Q: What does r2SCAN+rVV10 give for Li₄Cr₂TcO₇ (Cm)?
A: The magnetic moment per atom is 0.0 μ_B/atom.

Q: What does HSE06 hybrid DFT give for SrCuCoF₇ (C2/c)?
A: The cell volume per atom is 14 Å3/atom.

Q: What does BEEF-vdW give for Fe₂CrO₃F₃ (P1̄)?
A: The cell volume per atom is 12 Å3/atom.

Q: What does r2SCAN+U give for GdCdAlTiO6 (P-1)?
A: The calculated direct band gap is 3.68 eV.